{"formula": "WC", "sg": "P-6m2", "case": "Mn migration by the interstitial mechanism", "xc": "optB86b-vdW on r²SCAN geometries", "remark": "not checked against measurements", "migration barrier within the (001) plane [eV]": 2.88, "E_m (3D), upper bound [eV]": 4.25, "E_sol of Mn at the highest saddle point (μ_Mn = E_bulk) [eV]": 9.32}
{"formula": "fcc Ir", "sg": "Fm-3m", "case": "Cu migration by the vacancy mechanism, path: the lowest for long-range travel, on Ir's site, paired with a vacancy of Ir", "xc": "RPBE", "diffusion barrier [eV]": 2.21}
{"formula": "Ru", "sg": "P63/mmc, No. 194", "case": "ruthenium divacancy", "xc": "PBEsol", "remark": "the same calculation in r2SCAN missed its lab check on diffusion in compounds, but not in pure metals", "migration barrier in the basal plane [eV]": 1.29, "activation energy for diffusion in the basal plane (formation + migration) [eV]": 7.21, "migration energy E_m (∥ c) [eV]": 1.29, "c-axis activation enthalpy of diffusion, ΔH_f + ΔH_m [eV]": 7.21}
{"formula": "zircon (ZrSiO4)", "case": "H hopping between interstitial positions, path: the lowest for long-range travel along one line, charge +1", "xc": "HSE06", "remark": "not checked against measurements", "diffusion barrier [eV]": 0.39, "migration volume (positive if pressure raises the barrier) [Å³]": -0.2, "dE_m/dε for in-plane biaxial strain, (001) plane (ε > 0 in tension) [meV/%]": 16, "minimum strain derivative of the migration barrier over orientations, uniaxial stress along [100] (tensile strain positive) [meV/%]": 7, "maximum strain derivative of the migration barrier over orientations, uniaxial stress along [100] (tensile strain positive) [meV/%]": 8}
{"formula": "diffusion of the W vacancy in bulk tetragonal WSi2", "xc": "RPBE", "remark": "the same calculation in r2SCAN missed its lab check", "migration barrier E_m [eV]": 5.74}
{"formula": "hexagonal La2O3", "sg": "P-3m1, No. 164", "case": "V_La-mediated Hf_La diffusion, path: the lowest for long-range travel within one plane, charge -2", "xc": "r²SCAN", "remark": "not checked against measurements", "diffusion barrier [eV]": 1.89}
{"formula": "m-HfO2", "case": "Li hopping between interstitial positions, path: the lowest for long-range travel within one plane, charge +1", "xc": "HSE06", "remark": "not checked against measurements", "diffusion barrier [eV]": 1.20, "migration volume (positive if pressure raises the barrier) [Å³]": 2.2, "dE_m/dε for in-plane biaxial strain, (001) plane (ε > 0 in tension) [meV/%]": -46, "strain derivative of the migration barrier for uniaxial stress along [100] (tensile strain positive) [meV/%]": 25}
{"formula": "CaSi2", "sg": "R-3m, No. 166", "case": "substitutional Si on the Ca sublattice paired with a single Ca vacancy", "xc": "r²SCAN", "remark": "this method missed its lab check on diffusion in compounds; a lower path may exist", "migration barrier in the basal plane [eV]": 0.85, "activation energy for diffusion in the basal plane (formation + migration), stoichiometric crystal at 300 °C [eV]": 3.56, "basal-plane migration barrier relative to the lowest metastable state on the path [eV]": 0.82}
{"formula": "periclase (MgO)", "case": "Ga hopping between interstitial positions, path: the lowest for long-range travel, charge +3", "xc": "r²SCAN", "remark": "not checked against measurements", "diffusion barrier [eV]": 0.76}
{"formula": "CuAu-I ordered In0.5Ga0.5As", "case": "P hopping between interstitial positions, an ordered alloy, path: the lowest for long-range travel within one plane, charge +1", "xc": "r²SCAN", "remark": "not checked against measurements", "diffusion barrier [eV]": 0.84}
{"formula": "diffusion of the Al self-interstitial along the coincidence interface of Al3Sc(111) with Ti(0001)", "case": "1:4 coincidence cell, rotation angle 0°, Ti strained by -1.6% and -1.6%", "xc": "PBEsol", "remark": "the same calculation in r2SCAN missed its lab check; an idealized interface; metastable, as the host can rebuild around the defect", "migration activation energy E_a,m parallel to [10-1] [eV]": 0.08, "migration activation energy E_a,m parallel to [-12-1] [eV]": 0.08, "minimum migration barrier over directions, relative to the bulk value [eV]": 0.04, "migration barrier in the easiest direction minus the bulk's, plus the segregation energy [eV]": -0.76}
{"formula": "diamond cubic Si", "sg": "Fd-3m, No. 227", "case": "H hopping between interstitial positions, path: the lowest for long-range travel, charge +1", "xc": "HSE06", "diffusion barrier [eV]": 0.50}
{"formula": "ReAl6", "sg": "Cmcm, No. 63", "case": "Al self-interstitial (Al_i)", "xc": "PBEsol", "remark": "the same calculation in r2SCAN missed its lab check on diffusion in compounds", "a-axis diffusion barrier [eV]": 0.58, "Q_a (E_f + E_m), stoichiometric crystal at 300 °C [eV]": 1.93, "migration barrier along b [eV]": 0.58, "activation energy Q for diffusion ∥ b, defect formation energy plus migration barrier, stoichiometric compound at 300 °C [eV]": 1.93, "migration energy E_m (∥ c) [eV]": 0.40, "defect formation energy plus migration barrier along the c axis, stoichiometric crystal at 300 °C [eV]": 1.75}
{"formula": "Zr", "sg": "P63/mmc, No. 194", "case": "Ti diffusion by exchange with a vacancy, substitutional on the Zr site, paired with V_Zr", "xc": "RPBE on r²SCAN geometries", "remark": "not checked against measurements", "migration barrier within the (001) plane [eV]": 0.84, "E_m (3D), upper bound [eV]": 0.88, "maximum saddle-point energy of the dopant-moving jumps, with the lowest dopant–vacancy pair as zero [eV]": 0.84, "E_b(solute–vacancy), with E_b > 0 for attraction [eV]": 0.01}
{"formula": "diffusion of the Si self-interstitial along the (113) twin boundary in C54 TiSi2", "case": "a shortest, c longest", "xc": "r²SCAN", "remark": "not checked against measurements; may depend on the cell's width", "migration activation energy E_a,m parallel to [1-10] [eV]": 0.65, "E_a for in-plane migration perpendicular to [1-10] [eV]": 0.65, "minimum migration barrier over directions, relative to the bulk value [eV]": 0.59, "migration barrier in the easiest direction minus the bulk's, plus the segregation energy [eV]": -1.38}
{"formula": "wurtzite GaN", "sg": "P63mc, No. 186", "case": "Cl hopping between interstitial positions, path: the lowest for long-range travel within one plane, charge -1", "xc": "PBEsol", "remark": "not checked against measurements", "diffusion barrier [eV]": 1.15}
{"formula": "YSi", "sg": "Cmcm", "case": "Si vacancy", "xc": "RPBE", "remark": "the same calculation in r2SCAN missed its lab check on diffusion in compounds", "migration energy E_m (∥ c) [eV]": 0.82, "defect formation energy plus migration barrier along the c axis, stoichiometric crystal at 300 °C [eV]": 2.75}
{"formula": "MoC", "sg": "P-6m2, No. 187", "case": "Al hopping between interstitial positions", "xc": "PBEsol on r²SCAN geometries", "remark": "not checked against measurements", "migration barrier within the (001) plane [eV]": 1.63, "E_m (3D), upper bound [eV]": 4.80, "E_sol of Al at the highest saddle point (μ_Al = E_bulk) [eV]": 7.36}
{"formula": "Nb", "sg": "Im-3m, No. 229", "case": "N hopping between interstitial positions, path: the lowest for long-range travel", "xc": "r²SCAN", "remark": "an unconfirmed saddle", "diffusion barrier [eV]": 1.46}
{"formula": "the Al vacancy on Lu-terminated C15 Al2Lu(100)", "case": "ideal cut, lowest-energy termination", "xc": "RPBE", "remark": "the same calculation in r2SCAN missed its lab check on pure metals' adatoms; its lowest form is Lu vacancy plus Lu on Al's site; this ideal face wouldn't be stable in equilibrium", "activation barrier for surface hopping along the faster of two axes at right angles [eV]": 1.26, "activation energy of diffusion, formation plus migration (along the faster of two perpendicular surface axes, stoichiometric crystal at 300 °C) [eV]": 1.54, "migration barrier counted from the lowest metastable state on its path (along the faster of two perpendicular surface axes) [eV]": 0.72, "energy barrier to surface migration in the slower of two mutually perpendicular directions [eV]": 2.00, "activation energy of diffusion, formation plus migration (along the slower of two perpendicular surface axes, stoichiometric crystal at 300 °C) [eV]": 2.28, "migration barrier counted from the lowest metastable state on its path (along the slower of two perpendicular surface axes) [eV]": 1.46}
{"formula": "zinc-blende GaAs", "sg": "F-43m, No. 216", "case": "V_Ga-mediated Y_Ga diffusion, path: the lowest for long-range travel, charge -3", "xc": "HSE06", "diffusion barrier [eV]": 2.32}
{"formula": "zinc-blende GaSb", "case": "H hopping between interstitial positions, path: the lowest for long-range travel, charge +1", "xc": "PBEsol", "remark": "not checked against measurements", "diffusion barrier [eV]": 0.44}
{"formula": "adatom in the Mo/bcc-Mo(110) system", "case": "larger supercell (126 sites), unreconstructed surface", "xc": "PBEsol", "remark": "the same calculation in r2SCAN missed its lab check", "barrier height for migration along the [001] direction [eV]": 0.62, "migration energy barrier transverse to [001] [eV]": 0.62}
{"formula": "Nb2N", "sg": "P-31m, No. 162", "case": "Ni hopping between interstitial positions", "xc": "PBEsol on r²SCAN geometries", "remark": "not checked against measurements", "migration barrier within the (001) plane [eV]": 1.52, "migration energy for three-dimensional diffusion [eV]": 2.61, "E_sol of Ni at the highest saddle point (μ_Ni = E_bulk) [eV]": 4.63}